First-principles data

| compound | case | theory | remark | result |
|---|---|---|---|---|
| aminated monoclinic HfO2(001), with 3.8 bridging NH2 and 3.8 bridging OH per nm² | O atom (bonded to C, and to Hf of the surface; accepting an H bond from N) of intact adsorbed HCOOH, coverage 0.95 per nm² | r²SCAN ΔSCF on r²SCAN+rVV10 geometries | not checked against measurements; the surface is metastable, as it has a lower form; at best metastable, as a reacted form is lower | O 1s binding-energy shift excluding final-state relaxation, relative to O bound to C in gaseous HCOOH 0.69 eV |
| α-cristobalite SiO2(101) with 4.9 single silanols per nm² | reaction O-H* + FeCp2 → O-Fe(C5H5)* + CpH (first ligand exchange), 1.63 nm² cell | HSE06-D3(BJ)//r²SCAN+rVV10 | not checked against measurements; the path was followed in a higher electronic state | reaction energy from separated reactants to adsorbed products, before desorption 0.34 eV; E<sub>des</sub> (product) 0.02 eV |
| the reaction N2H4* → 2 NH2* on Mo(321) precovered with 10.8 F per nm² | 1.11 nm² cell | optB88-vdW//rev-vdW-DF2 | the same calculation in rev-vdW-DF2 missed its lab check on clean surfaces' barriers | E<sub>a</sub>,rev (from separately adsorbed products) 2.71 eV; transition-state destabilization relative to the clean surface, both energies referenced to the gas (positive = less stable) 1.06 eV |
| bare non-crystalline Al<sub>2</sub>O<sub>3</sub> | surface Al atom (bonded to 3 O, and to N of the adsorbate; 0.2 Å below the adsorbate-free surface's top heavy atom) beside intact adsorbed aniline, surface concentration Γ = 0.90 nm⁻² | HSE06 ΔSCF on r²SCAN+rVV10 geometries | one small patch, and a learned potential made the glass; its calibration, in a metal, may not carry over | Al 2p3/2 binding energy (referenced to the vacuum level of the adsorbate-free surface, calibrated to one measured line) 79.29 eV |